r²SCAN gives the In_Ga–Si_Ga pair in wurtzite GaN (P6₃mc, no. 186) (charge +1, C1 symmetry, local vibrational mode: the highest of 7, mainly a stretch of N-Si) a squared amplitude of the normalised mass-weighted eigenvector on one N atom at a distance of 1.76 Å from the defect Si of 0.66, a fraction of the mode's kinetic energy localized on the defect's Si atom of 0.21 and a vibration angle of the defect's Si atom with respect to the c-axis of 69 deg.